DFT results

At the DFT-r2SCAN level, a dilute Br dopant in Hf3ZrC2 [R-3m] shows an E_sol(Br_C) of 1.23 eV, a ΔH_sol(Br on C site) at saturation of 3.73 eV and a change in supercell volume on replacing one carbon atom with bromine of 11.4 Å³.
According to DFT-r2SCAN, CaTi2O5 [Pmmn] has a mass per unit volume of 3.49 g/cm3, a signed distance to the hull of all other phases (positive above) of 24 meV atom⁻¹ and an atomisation energy per atom of 6.59 eV atom⁻¹.
According to r²SCAN+rVV10, PtW7Se16 [P1] has an incompressibility of 48 GPa.
At the r²SCAN+rVV10 level, Ho5InTe4 [I4/m] shows a mass per unit volume of 8.40 g/cm3, a signed distance to the hull of all other phases (positive above) of -4 meV atom⁻¹ and a density of states at the Fermi energy of 0.35 per eV per atom.
According to DFT-r2SCAN, Sc3SiC [P4/mbm] has a shear modulus G of 88 GPa and a Young's modulus E of 210 GPa.
According to DFT-r2SCAN, Fe7Ga [P4/mmm] has a maximum local moment m_max of 2.81 μB, a μ0M of 2.20 T, a magnitude of the spin polarization at the Fermi level of 39 % and an energy by which FM order is favored over the best competing order of 87 meV per magnetic atom.
At the DFT-r2SCAN level, Bi5TiNbWO15 [C2] shows a mass per unit volume of 8.55 g/cm3, a signed distance to the hull of all other phases (positive above) of 1 meV atom⁻¹ and an atomisation energy per atom of 5.23 eV atom⁻¹.
According to DFT-r2SCAN, Ni8Ga [I4/mmm] has a lowest antisite pair formation energy of -0.03 eV.